Calculated properties

Ru2NiCu5 (P3m1)
functional: GGA-PBEsol
bulk modulus K: 208 GPa

ordered Sr0.5Ca0.5Ga(010) surface (Amm2), thickness t = 8.5 Å
functional: HSE12
theoretical E_gap: 0.00 eV

Hg2Zn4STe5 (P1), Al dopant on a Zn site (site 4 of 4), sublattice concentration 1/12
functional: LDA
theoretical HOMO-LUMO gap: 0.000 eV

RbZnI3 (rubidium zinc iodide) (C2/m), (001) surface, thickness t = 5.8 Å
functional: LDA
remark: doubtful: it includes the strain energy of another functional's geometry
surface energy σ: 0.10 J/m²

ordered WSe0.5Te1.5 (P2/m), 2D slab, 4-layer slab
functional: rVV10
EA: 3.80 eV

KGaH2 (potassium gallium hydride) (Cmcm)
functional: PET-OMat-S (machine-learned potential)
polycrystalline shear modulus in the Voigt-Reuss-Hill approximation: 11.54 GPa
E_Hill: 28.68 GPa
Voigt-Reuss-Hill Poisson ratio ν_VRH: 0.242
polycrystalline longitudinal sound velocity: 3.714 km s⁻¹
transverse sound velocity vt of the polycrystalline aggregate: 2.166 km s⁻¹
ΘD (elastic): 269.4 K

Sn2BiSbSeS4 (Cm)
functional: r2SCAN-L
remark: doubtful: the gap is so narrow that the bands may be crossed or inverted
theoretical E_gap: 0.10 eV

SrCrNiP2 (strontium chromium nickel phosphide) (I-4m2), (100) surface, thickness t = 15.2 Å
functional: r²SCAN
DOS within ~0.2 eV of EF: 0.319 states/eV per atom
spin polarization near the Fermi level: 44.05 %
maximum local spin moment: 2.996 μB